Simulation summary

formula & space group & case & theory & remark & result \\
\hline
SnSi$_{2}$CGe$_{2}$ & P3m1 & V$_{Sn}^{0}$ defect, vs. pure elements, 24 atoms/cell & optB86b-vdW & doubtful: it includes the strain energy of another functional's geometry & defect formation energy 3.74 eV \\
HfSnS2Se2 & P2/m & - & PBE+D3(BJ) & - & lattice parameter along the a axis 5.923 Å; unit-cell parameter b 3.705 Å; unit-cell parameter c 6.451 Å; density 6.093 g/cm^3; average nearest-neighbor distance 2.603 Å; average distance between Hf and its 6 nearest neighbours 2.635 Å \\